Calculated properties

| formula | case | functional | remark | result |
|---|---|---|---|---|
| gas-phase reaction W(C2H4)(CO)5 → W(C2H4)(CO)4 + CO | - | ωB97M-V//PBE0-D3(BJ) | this method missed its lab check | bond dissociation enthalpy at 298 K 149.2 kJ/mol; ΔG_rxn at 298 K and 1 bar 103 kJ/mol; ΔG_rxn at 500 K and 1 bar 70 kJ/mol; ΔG_rxn at 700 K and 1 bar 37 kJ/mol |
| α-cristobalite SiO2(101) with a single-silanol density of 4.9 nm⁻² | band of the antisymmetric Ga-C stretch of CH3 bonded to Ga (one mode per cell) at the reacting site after the step O-H* + GaMe3 → O-GaMe2* + CH4, cell area 1.6 nm² | rev-vdW-DF2 | not checked against measurements; the product may have lower forms | integrated IR absorption intensity per cell, polarised along the surface normal 6.6 km/mol |
| the aqueous cleavage of the Ge-S bond of GeH2(OH)-SGeH3 (a cluster model of GeS2) by H3PO4 | 3 further explicit waters, etchant at 1 mol/L, direct path with no adduct | B3LYP-D4/C-PCM | this method missed its lab check | Gibbs free energy increase at 25 °C between the two points that define the ωB97M-V barrier 83.7 kJ/mol |
| TiN(111) covered by a complete O layer continuing the N sublattice, with H on one third of the O atoms | reaction O-H* + RuCp2 → O-Ru(C5H5)* + CpH (RuCp2 = bis(cyclopentadienyl)ruthenium), 0.93 nm² supercell | optB88-vdW//r²SCAN+rVV10 | r2SCAN+rVV10 missed its lab check on barriers; the path was followed in a higher electronic state | activation barrier relative to the adsorbed state 2.17 eV; transition-state energy relative to the separated reactants 1.16 eV |
| fragmentation of surface-bound SiH3SiH2 into surface-bound SiH3 and SiH2 on the Si-terminated (021) plane of C49-type TiSi2 (a shortest, b longest) | - | r²SCAN+rVV10//rev-vdW-DF2 | not checked against measurements | surface reaction energy ΔE, each adsorbate in its own cell -0.65 eV |
| the aqueous cleavage of the Sc-O bond of Sc(OH)2(H2O)-OSc(OH)2(H2O) (a cluster model of Sc2O3) by HF2⁻ | 3 further explicit waters, etchant at 1 mol/L, a path on which the metal first binds the new group | ωB97M-V/SMD//B3LYP-D4 | this method missed its lab check; includes the metal's uptake of water; the metal may hold too few waters; forms with a further bridge, which can be much lower, were left out | G(INT3) − G(separated reactants) at 25 °C with the bond intact and a new non-water group bound to the metal -106.8 kJ/mol; ΔG(TS4) vs. separated reactants (Sc–O cleavage, 25 °C) -84.2 kJ/mol; free energy of the product complex with respect to the isolated reactants at 25 °C -88.2 kJ/mol |
| Ru(0001) (clean surface) | reaction [C5H7O2]* + MoCl5 → Cl* + [C5H7O2]MoCl4* at a full inhibitor layer of acetylacetone (enol) (bound by Hacac → C5H7O2* + ½ H2; 2.5 per nm²), A = 1.57 nm², P = 10 Pa | transition-state theory on rev-vdW-DF2//r²SCAN+rVV10 | not checked against measurements; from a constrained structure, not a true saddle; the top may be a constrained point on the way into the layer; with estimated vibrations | base-10 logarithm of the reverse rate coefficient in s⁻¹ at 400 °C 4.4 |
| hydrogenated amorphous silicon carbon nitride (SiCN:H) with 21 at.% H (model composition Si46N32C26H28) | reaction Si-H + HF → Si-F + H2 of one molecule with one Si-H bond, at one 1.49 Å bond picked for a low transition state, with the attacked Si bonded to 1 H, 1 N and 2 C, and the leaving H to 1 Si, with the molecule beside it, before it reacts | r²SCAN+rVV10 | the glass is a bond-switching model; other bonds change too | q_Bader(attacked Si) 2.85 e; atoms-in-molecules (AIM) net charge of the leaving hydrogen -0.64 e; atoms-in-molecules (AIM) net charge of the molecule's fluorine -0.78 e; q_Bader(transferred H) 0.64 e |